DFT results

HSE06 run on tetragonal ordered TaSi1.5Ge0.5C2 (I-4m2) finished: lowest optical phonon at the zone centre (negative if imaginary) = 61.38 cm⁻¹
MACE-MPA-0 (machine-learned potential) run on monoclinic Sb2Te2O7 (C2/m) finished: formation energy = -1.29 eV per atom
PET-OMAD-S (machine-learned potential) run on CsKS (P4/nmm) finished: elastic constant C44 = 6.17 GPa, Poisson's ratio (Hill average) = 0.320, longitudinal speed of sound in a polycrystal = 2.902 km/s, transverse speed of sound in a polycrystal = 1.492 km/s, elastic Debye temperature = 152.7 K
r2SCAN run on rhombohedral ordered PbSnS1.5Se0.5 (R-3m), -1.5% uniaxial strain along [0001] (remark: without LO-TO splitting) finished: highest zone-center phonon = 233 cm⁻¹